Compound; Case; Method; Remark; Result
H at an O vacancy site in amorphous In Y oxide with In and Y in the atomic ratio 5:1; averaged over sites; r2SCAN + transition-state theory; "a learned potential made the glass; not checked against measurements; in r2SCAN it would probably ionise first at some sites"; "log10 of the lowest-barrier hop's rate per second (charge +1, H moves among the metals, at 100 °C) -4.8; log10 of the lowest-barrier hop's rate per second (charge +1, H moves among the metals, at 250 °C) 0.4; log10 of the lowest-barrier hop's rate per second (charge +1, H moves among the metals, at 400 °C) 3.3"
Cl interstitial defect in amorphous Ga2O3; averaged over sites; HISS + transition-state theory with r2SCAN prefactors; "a learned potential made the glass; not checked against measurements; a lower hop is often missed; one hop doesn't show how mobile it is"; "log10 of the lowest-barrier hop's rate per second (charge -1, Cl moves to another place, at 100 °C) -13.4; log10 of the lowest-barrier hop's rate per second (charge -1, Cl moves to another place, at 250 °C) -5.8; log10 of the lowest-barrier hop's rate per second (charge -1, Cl moves to another place, at 400 °C) -1.7"